DFT results

hexagonal ordered Si0.5Ge0.5 (P6_3/mmc, no. 194); MS2 (remark: doubtful: it includes the strain energy of another functional's geometry); energy per atom referenced to the Cm structure 433.4 meV/atom
MgZnO2 (P3m1); AM05; energy per atom referenced to the Cm structure -1.30 meV/atom
trigonal ordered Ga0.5Al0.5N (P3m1, no. 156); optB88-vdW (remark: doubtful: it includes the strain energy of another functional's geometry); energy per atom referenced to the Cm structure 2.15 meV/atom